Calculated properties

We ran rev-vdW-DF2 on the surface reaction CH2CH(CH2)O_ads → CH2CHCH2_ads + O_ads on single-crystal Rh(211) (remark: this method missed its lab check) and found that its E_TS − E_IS, with the adsorbed reactant as initial state is 0.31 eV.

When Ca1 Rh1 Sn2 (Cmcm, no. 63) (r2SCAN-relaxed structure, a < c < b) is calculated with LAK, the ballistic-limit conductance per cross-sectional area, current crossing the (111) plane is 0.417 ×10¹⁵ S/m².

We ran HSE06-D3(BJ)//r²SCAN+rVV10 on the reaction O-H* + MoCp2H2 → O-MoH2(C5H5)* + CpH (MoCp2H2 = bis(cyclopentadienyl)dihydridomolybdenum) on methylated amorphous SiO2 (a model of SiOCH), with 2.8 Si-CH3 and 1.4 OH per nm² (1.45 nm² cell) (remark: not checked against measurements; one patch of a glass that a learned potential made; the slab may have a lower form) and found that its final-state energy with products adsorbed, relative to reactants at infinite separation is -0.17 eV, its ΔE_rxn (separated reactants → separated products) is 1.21 eV, its ΔE_rxn (separated reactants → separated products, surface annealed) is 0.95 eV and its product desorption energy is 1.38 eV.

We ran HSE06 on wurtzite GaN with Ca on 12.5% of the cation sites and Ti on 12.5% of the cation sites (stress-free, one quasi-random Ga36Ca6Ti6N48 cell) (remark: not checked against measurements) and found that its stiffened longitudinal acoustic velocity along c is 7.36 km s⁻¹.

We ran HSE06 + Boltzmann transport with a constant mean free path on B5 Ca2 Os3 (C2, no. 5) (r2SCAN-optimized geometry with lattice parameters b < c < a) (remark: not checked against measurements) and found that its transverse orbital magnetoresistance Δρ/ρ at Bλ = 100 T nm (averaged over three axes) is 0.67 %, its transverse orbital magnetoresistance Δρ/ρ at Bλ = 1000 T nm (averaged over three axes) is 23 %, its longitudinal orbital MR (three-axis average, field × mean free path = 100 T nm) is 0.58 % and its longitudinal orbital MR (three-axis average, field × mean free path = 1000 T nm) is 25 %.

We ran HSE06 on an O vacancy with added 2 F near the interface of amorphous SiO2 on amorphous InGaZnO4 (model 2) (1.3 angstroms inside the InGaZnO4 (amorphous) from interface 2) (remark: one site in one model) and found that its total spin magnetisation in charge state 0 is 0.00 μB.

We ran r²SCAN on off-center B on Ni's site in Ni1 Si1 (Pnma, no. 62) (remark: not checked against measurements) and found that its relative formation energy of B (most stable site = 0) under extreme Ni-rich conditions, at which a native defect forms at no energy cost is 2.96 eV, its relative formation energy of B (most stable site = 0) under extreme Si-rich conditions, at which a native defect forms at no energy cost is 0.00 eV and its defect formation energy relative to the lowest-energy B site, with chemical potentials halfway between their extremes is 0.85 eV.

When an O atom (neighbours Zn at 1.94 Å (which has 4 O), Zn at 2.10 Å (5 O), In at 2.18 Å (5 O), In at 2.30 Å (6 O)) in amorphous In-Ga-Zn oxide (In:Ga:Zn = 1:1:2) (defect-free, quenched sample 3, 1 eV broadening, energy scale calibrated to ZnO's measured peak) is calculated with r²SCAN with half a core hole (remark: not checked against measurements; a learned potential made the glass), the cross section at the 1st of 2 maxima in the O K-edge NEXAFS spectrum is 0.87 Mb and the absolute height of the 2nd of 2 peaks in the oxygen K-edge absorption spectrum is 1.38 Mb.

When substitutional Cl at the O site in a-InGaZnO with In:Ga:Zn = 3:2:1 (O site, originally CN = 4 with r(Ga–O) = 1.88, 1.89 Å and r(In–O) = 2.25, 2.29 Å) is calculated with HISS (remark: a learned potential made the glass; not checked against measurements; one site in one model), the ΔE_rxn of O vacancy filling (½Cl2 reference, charge 0 → +1, E_F = E_C, negative when favored) is -0.91 eV and the ΔE_rxn of O vacancy filling (½Cl2 reference, charge +2 → +1, E_F = E_C, negative when favored) is -2.11 eV.

We ran B3LYP-D4/C-PCM with no outer waters on the [Sn(NH3)2(OH)(H2O)]⁺ cation in water (distorted seesaw, singlet) and found that its shortest bond length from Sn to ammonia is 2.347 Å, its longest bond length from Sn to ammonia is 2.384 Å, its Sn–OH bond length is 2.087 Å and its Sn–O(water) bond distance is 2.786 Å.

When gaseous HfI4⁻ (doublet, anion of: hafnium tetraiodide) is calculated with ωB97X-D3(BJ), the ZPE is 0.059 eV, the lowest harmonic vibrational frequency is 23 1/cm and the maximum harmonic vibrational wavenumber is 201 1/cm.

When antiparallel-stacked bilayer SnS2 (AbC CbA) (in-plane lattice strained -2% along both axes, site letters run upward, cations lowercase and anions uppercase) is calculated with LDA (remark: not checked against measurements), the total energy relative to the AbC AcB stacking is 69.61 meV per unit cell and the distance from the top atomic plane of the lower layer to the bottom atomic plane of the upper layer is 3.642 Å.

When the reaction C6H4N3* + H2O → benzotriazole + OH* at a full inhibitor layer of benzotriazole (bound by benzotriazole → C6H4N3* + ½ H2; 4.7 per nm²) on Cu(111) (clean surface) (1.48 nm² supercell, gas pressure 10 Pa) is calculated with transition-state theory on r²SCAN+rVV10 (remark: this method missed its lab check on layers' densities and losses; other bonds change too), the Arrhenius-form activation energy for release of the gaseous product from the surface at 250 °C is 1.22 eV, the log10 of the attempt frequency for desorption of the volatile product in s⁻¹ at 250 °C is 18.8 and the log10 k in s⁻¹ for the product desorption step at 250 °C is 7.1.

When Ta in place of one Si atom 0.6 Å below the Si-terminated hexagonal MoSi2(10-11) surface is calculated with r²SCAN+rVV10 on rescaled rev-vdW-DF2 geometries (remark: the same calculation in rev-vdW-DF2 missed its lab check on pure metals), the substitution energy of Ta for Si relative to bulk Ta and bulk Si is 1.00 eV and the E_segr from a like site at 4.5 Å depth to this site (negative if exothermic) is -0.77 eV.

When hexagonal ZnO (P63mc) with Zr substituting for 6.25% of the Zn atoms (2.6×10²¹ cm⁻³) (without spin-orbit coupling, periodic arrangement of neutral dopant atoms, undoped bulk r2SCAN cell dimensions) is calculated with LAK on r²SCAN geometries (remark: the same calculation in HSE06 missed its lab check), the rigid-band blue shift of the absorption edge of the undoped host at the same electron density is 2.721 eV, the m*_opt (undoped host, rigid bands, same electron concentration) is 0.697 m_e and the bare plasma frequency ω_p of the pristine host under rigid-band n-type doping to the same carrier density is 3.24 eV.

When acid hydrolysis of the Ta–O bond in the Ta2O5 cluster model TaO(OH)2-OTaO(OH)2 by aqueous H3O⁺ (1 further explicit water, etchant at 1 mol/L, hydrolysis) is calculated with B3LYP-D4/C-PCM (remark: this method missed its lab check; rough, as its top isn't a saddle; the metal has fewer neighbors than in many solids, so may react far more easily than its film; the metal may hold too few waters; with so few waters the separated reactants lie too high, so the etchant seems too reactive; ωB97M-V's barriers on metals are below measured ones; forms with a further bridge, which can be much lower, were left out), the Gibbs free energy rise ΔG (25 °C, between the two barrier-defining points of ωB97M-V) is 41.4 kJ mol⁻¹.

When an O atom (bonded to 4 Zn; 3.52 Å from the defect) at an O vacancy (charge 0; the missing O was bonded to 4 Zn; nearest metals Zn at 1.6 Å, Zn at 1.7 Å, Zn at 1.7 Å, Zn at 1.9 Å and Zn at 3.7 Å) in amorphous GaZnO_x (Ga/Zn = 1/5) is calculated with r²SCAN (remark: such values missed their lab check; a learned potential made the glass), the NQCC C_Q for ¹⁷O is -3.19 MHz and the quadrupolar asymmetry parameter η_Q is 0.45.

When Al2 Mg1 (I41/amd, no. 141) is calculated with PBEsol, the lattice parameter a is 4.1569 Å and the c lattice constant is 24.9605 Å.

We ran transition-state theory on optB88-vdW//r²SCAN+rVV10 on MoCl5 adsorbed on a full inhibitor layer of HCOOH (bound by HCOOH → CHO2* + ½ H2; 7.4 per nm²) on W(110) (clean surface) (1.48 nm² supercell, gas pressure 10 Pa) (remark: not checked against measurements; with estimated vibrations) and found that its log10 θ_eq of the intact molecule at 400 °C, neglecting reactions is -0.6.

When an O atom (of a hydroxyl; neighbours Ga at 1.87 Å (which has 4 O), Zn at 2.01 Å (5 O); H at 0.968 Å; 0.97 Å from the defect) at interstitial H (charge -1; as a hydroxyl; nearest metals Ga at 2.4 Å, Zn at 2.5 Å, Ga at 2.6 Å, Zn at 2.6 Å and Zn at 3.0 Å) in amorphous InGaZnO4 of low density (5.24 g/cm³) is calculated with r²SCAN ΔSCF (remark: a learned potential made the glass; metals trap two of the electrons, and in HSE06 such forms are almost never as stable as charge +1; includes a lasting rearrangement of the glass; without the cell's charged background, about 0.2 eV higher per unit of positive charge), the O 1s XPS binding energy shift vs. the mean over O atoms in the defect-free film is 0.96 eV.

When the reaction CH3(g) + H* → CH4(g) (abstraction by a radical) at a surface C atom on H-covered diamond(111) (A = 0.88 nm² per surface cell) is calculated with transition-state theory on ωB97M-V//r²SCAN+rVV10 (remark: r2SCAN+rVV10 missed its lab check on barriers), the log10 of the gas-surface reaction rate in s⁻¹ per free site at a reactant gas pressure of 1 Torr and 700 °C is 1.7, the log10 of the gas-surface reaction rate in s⁻¹ per free site at a reactant gas pressure of 1 Torr and 900 °C is 2.2 and the log10 of the gas-surface reaction rate in s⁻¹ per free site at a reactant gas pressure of 1 Torr and 1100 °C is 2.5.

When one NH3 molecule in amorphous SiO2 with one OH group to six Si (modelled as Si36O75H6) (at one cell's lowest site, centred 2.26 Å from the nearest atom of the undisturbed glass, closest contact N to H 1.55 Å, at rest) is calculated with r²SCAN+rVV10 (remark: the glass is a bond-switching model), the net Bader charge on the molecule is 0.10 e, the maximum bond length in the molecule is 1.022 Å, the largest single-atom displacement of the glass network is 1.08 Å and the energy cost of deforming the glass is 0.25 eV.

We ran detailed balance with unit sticking on RPBE//rev-vdW-DF2 on CH3C(CH2)NH2 adsorbed on Mo/N-terminated β-Mo2N(001) (remark: the same calculation in rev-vdW-DF2 missed its lab check on binding energies) and found that its log10 of the desorption rate constant in s⁻¹ at 200 °C is 10.9, its log10 of the desorption rate constant in s⁻¹ at 300 °C is 12.2 and its log10 of the desorption rate constant in s⁻¹ at 400 °C is 13.1.

When Co(cyclo[CCHCHCHCH]) adsorbed on Al/Co-terminated CoAl(110) is calculated with optB88-vdW//rev-vdW-DF2 (remark: the same calculation in rev-vdW-DF2 missed its lab check), the formation energy E_f with respect to solid cobalt and gaseous CH4 and H2 is 5.99 eV.